Task: estimate the r2SCAN meta-GGA result for interstitial Cu at the Σ13 (510)[001] symmetric tilt grain boundary in diamond-cubic Si (most stable site, charge 0, one solute atom per 1.51 nm²).
Answer: shortest Cu-Si distance from the solute 2.30 Å, Bader charge of the Cu solute -0.11 e and Voronoi volume of the Cu solute 18.5 Å³